Formula	Space group	Method	Net moment [μB/atom]
vacancy-ordered double perovskite rubidium hexachloropalladate(IV)	-	r2SCAN+rVV10	0.00
CrThGeO7	R3m	DFT-r2SCAN	0.00
ordered MoSe1.5S0.5	#187	r2SCAN+rVV10	0.00
MgAl	#221	DFT-r2SCAN	0.00